* am-InGaZnO4, O atom (bonded to 2 In and 1 Ga at 1.87 to 2.24 Å), defect-free quenched configuration #3: LAK on r2SCAN geometries (remark: such values missed their lab check; a learned potential made the glass) quadrupole coupling C_Q of ¹⁷O 5.48 MHz